DFT-PBE gives Hg2Ta2O7 pyrochlore (remark: doubtful: it includes the strain energy of another functional's geometry) a formation energy of -2.01 eV per atom.
PET-OMat-S (machine-learned potential) gives Al2PAs in Pm, No. 6 a formation energy of -0.55 eV per atom.
r²SCAN+rVV10 gives Co2PtNi in Pmmm, No. 47 (remark: doubtful: it includes the strain energy of another functional's geometry) a formation energy of -0.07 eV per atom.
DFT-PBE predicts that cubic perovskite SrFeO3 in Pm-3m (spins ferromagnetic) (remark: doubtful: it includes the strain energy of another functional's geometry) has a formation energy of -1.99 eV per atom.
r²SCAN+D3(BJ) gives TiMoS4 in P-6m2, No. 187 a formation energy of -1.22 eV per atom.
revPBE gives ZrHf3N4 in Cmmm, No. 65 (remark: doubtful: it includes the strain energy of another functional's geometry) a formation energy of -1.76 eV per atom.
rev-vdW-DF2 gives ZrSSe in P3m1 a formation energy of -1.60 eV per atom.
MACE-MPA-0 (machine-learned potential) gives YAlN2 in Pmmn a formation energy of -1.27 eV per atom.
DFT (LDA) predicts that KO4I in I41/a has a formation energy of -0.83 eV per atom. When it is measured, the formation enthalpy is -460.6 kJ/mol (298 K).
DFT-PBE predicts that Zn3SSeTe in P3m1, No. 156 has a formation energy of -0.61 eV per atom.
DFT (r2SCAN) predicts that W3MoSe4Te4 in Pmm2 (remark: doubtful: it includes the strain energy of another functional's geometry) has a formation energy of -0.37 eV per atom.
PET-OMat-S (machine-learned potential) gives SnGe4Pb in P3m1, No. 156 a formation energy of 0.14 eV per atom.